According to DFT (PBEsol), cubic GaB3P4 (P-43m) has a bulk modulus B of 139 GPa.

According to DFT (PBE), monoclinic Sn2GeC2Si7 (Cm) (remark: doubtful: the cell and its end members may not have kept one structure) has a mixing energy relative to Sn2Ge3Si7 and Sn2C3Si7 in the Cm structure of 116.0 meV/atom.

At the DFT (PBE) level, orthorhombic Ti2CO6 (C222) shows a mean atomic volume of 15.4 Å3/atom.

At the DFT (PBEsol) level, tetragonal Bi2O2S (100) (I4/mmm) (thickness t = 5.7 Å) shows an avg. NN distance rNN of 2.360 Å, a film thickness measured between the outermost atomic centers of 4.144 Å and a shortest interatomic distance of 2.106 Å.

At the rSCAN level, an atomically thin sheet of monoclinic CrCl3 (2 monolayers) (remark: doubtful: it includes the strain energy of another functional's geometry) shows a cleaving energy of 0.01 J/m^2.

According to PW91, the (10-10) surface of Sc2GaN3 (P-3m1) (5.5 Å film) has an electron affinity χ of 3.18 eV.

According to DFT-LDA, the (10-10) surface of nickeline (NiAs) (P63/mmc) (12.6 Å film) has a work function of 5.13 eV.

According to vdW-DF-cx, trigonal Ga2AlAsSb2 (11-20) (P3m1) (thickness t = 4.3 Å) (remark: doubtful: it includes the strain energy of another functional's geometry) has a γ_surf of 0.56 J/m^2.

At the DFT (PBEsol) level, a neutral C(i) center in cubic Sc4C3N (Pm-3m) (supercell size: 32 atoms, reference: pure elements) (remark: doubtful) shows a formation enthalpy of -1.05 eV.

At the hybrid DFT (HSE06) level, the (11-20) surface of ilmenite-type MgSnO3 (R-3) (10.7 Å film) shows an electron affinity χ of 5.05 eV.

According to GLLB-SC, tetragonal GeSi4C5 (I-4m2) has a theoretical electronic band gap of 2.53 eV.

At the TPSS level, orthorhombic Ga2Al3P2As3 (100) (Imm2) (thickness t = 4.0 Å) shows a theoretical Eg^dir of 1.891 eV.

According to DFT-LDA, a neutral Te(Sb) center (next to 3 Se and 3 Te) in a sheet of Sb2Se2Te (35-site supercell) (remark: doubtful) has a work function of 4.19 eV.

According to DFT (r2SCAN), a Si(As) center (site 4 of 6) in triclinic In5AlAs6 (P1) (site fraction 1/12) has a substitutional energy of 1.87 eV.

At the PET-OMAD-S (machine-learned potential) level, tetragonal HfTaB2 (110) (P4/mmm) (thickness t = 7.0 Å) shows a γ_surf of 2.12 J/m^2.

At the PET-OMAD-S+D3(BJ) (machine-learned potential) level, trigonal TiSi3C4 (P3m1) shows a mean atomic volume of 10.8 Å3/atom.